[ωB97X-D3(BJ)] gaseous LuBr⁻, doublet, anion of: lutetium monobromide (remark: more diffuse functions might bind the anion more): Lu-Br distance = 2.585 Å